Calculated properties

Compound, Method, ΔE vs. initial structure [eV]
"Si: silicon with 1 As added and 2 Si removed, structure d62ad5", PBEsol, -0.74